Simulation summary

| Formula | Symmetry | Functional | Density of states within about 0.4 eV of the Fermi level [states/eV per atom] |
|---|---|---|---|
| hexagonal Ba3In3Ga2 | P63/mmc, hexagonal | PBEsol | 0.541 |